Compound & System & Theory & Remark & Binding energy (positive if bound) relative to interstitial H 6.3 Å into the amorphous In3GaZn2O8 (Fermi level at the VBM of amorphous In3GaZn2O8) [eV] & Binding energy (positive if bound) relative to interstitial H 6.3 Å into the amorphous In3GaZn2O8 (Fermi level at mid-gap of amorphous In3GaZn2O8) [eV] & Binding energy (positive if bound) relative to interstitial H 6.3 Å into the amorphous In3GaZn2O8 (Fermi level at the CBM of amorphous In3GaZn2O8) [eV] \\
\hline
V_O with added H near the a-HfO$_{2}$/a-In$_{3}$GaZn$_{2}$O$_{8}$ interface & 6.4 Å into the a-In$_{3}$GaZn$_{2}$O$_{8}$ from interface 1 & HSE06 & one site in one model; a lower structure may be missing; the passivant doesn't stay bonded at the defect; a nearby site is lower; a lower state of another sort isn't counted; not checked against measurements & -0.33 & -0.33 & -0.33 \\